formula; symmetry; case; method; summed spin population Σρ(C) [electrons]; summed spin population Σρ(Si) [electrons]; summed spin population Σρ(Ti) [electrons]
4H-SiC; P63mc; Ti on Si's site next to a vacancy of Si, 4H polytype, charge -2, spin 1, on the hexagonal site of Si and the quasi-cubic site of Si, about Cs symmetry; DFT-HSE06; 1.93; 0.08; -0.01